Crystal & Space group & Case & Method & Remark & Result \\
\hline
monoclinic AgAuPd$_4$Sn$_4$ & Pm, monoclinic & - & r2SCAN meta-GGA & doubtful: it includes the strain energy of another functional's geometry & formation energy -0.35 eV/atom \\
NaCl-type MgSe & - & +2.4% equibiaxial strain in (111) & DFT (PBEsol) & - & elastic strain energy 9.332 meV/atom; average in-plane stress (tensile positive) 3.022 GPa \\